gaseous RuOI2, name: diiodooxoruthenium
functional: r2SCAN-D4//ωB97X-D3(BJ)
remark: not checked against measurements; a ground state's spin is unsure; probably a little low, as the bonds to iodine come out too short
vertical electron affinity (VEA): 2.57 eV

I atom transfer from adsorbed SiFI2 to the Si-terminated (112) surface of tetragonal WSi2, leaving SiFI*
functional: rev-vdW-DF2
remark: the surface itself rearranges
Si–I distance in the transition state, breaking bond: 3.01 Å
magnitude of the TS imaginary frequency with the slab atoms held fixed: 13 1/cm
Bader charge on the adsorbate in the transition state (net): -0.43 e
zero-point energy contribution to the forward activation barrier: -0.01 eV

gas-phase reaction Hf(OEt)4 + HF → HfF(OEt)3 + EtOH
functional: ωB97M(2)//PBE0-D3(BJ)
remark: not checked against measurements
molar enthalpy of reaction, Δ_rH_m, at 298 K: -44.2 kJ/mol

a-InGaZnO (In:Ga:Zn = 1:2:1), O atom (neighbours Ga at 1.84 Å (which has 4 O), Ga at 1.90 Å (4 O), In at 2.13 Å (5 O); 3.38 Å from the defect) at an O vacancy holding one H (charge -1; as H on metal; the missing O was bonded to 3 In and 1 Ga; nearest metals Ga at 2.3 Å, In at 2.3 Å, In at 2.4 Å, In at 2.5 Å and Zn at 3.1 Å)
functional: HSE06 ΔSCF on r2SCAN geometries
remark: not checked against measurements; a learned potential made the glass; it may ionize in a larger cell; metals trap two of the electrons, and in HSE06 such forms are almost never as stable as charge +1; includes a lasting rearrangement of the glass; without the cell's charged background, about 0.2 eV higher per unit of positive charge
ΔBE(O 1s) relative to the O mean in the defect-free film: -0.14 eV

Si(100)-2×1:H, with a single H on every dimer atom, reaction BuSH → SBu* + H* (by S-H scission, opening one of the surface's Si-Si bonds; BuSH = butanethiol), 1.18 nm² cell
functional: ωB97M-V//r2SCAN+rVV10
remark: r2SCAN+rVV10 missed its lab check on barriers
ETS − EIS, with the adsorbed state as initial state (IS): 1.54 eV
TS energy relative to separated reactants: 1.06 eV

electron-impact fragmentation of HfCl(NH2) gas into the positive ion HfCl⁺ and the negative ion NH2⁻
functional: B2GP-PLYP-D3(BJ)//ωB97X-D3(BJ)
remark: not checked against measurements; the spin-orbit correction may lower a closed shell slightly too much
thermochemical threshold at 0 K: 10.92 eV

InGaZnO4 (amorphous, low density, 5.53 g/cm³), Ga atom (bonded to 4 O at 1.83 to 1.87 Å), defect-free, quenched sample 1
functional: r2SCAN
remark: such values missed their lab check; a learned potential made the glass
⁷¹Ga NMR quadrupolar coupling parameter C_Q: -12.6 MHz
EFG tensor asymmetry: 0.37

ReO2⁻ + OH channel of dissociative attachment to ReO2(OH) in the gas phase
functional: B2GP-PLYP-D3(BJ)//ωB97X-D3(BJ)
remark: not checked against measurements
thermochemical threshold at 0 K: 2.91 eV